Compound, Space group, Functional, Incompressibility [GPa]
KInS2, I-4m2, PET-OMAD-S (machine-learned potential), 33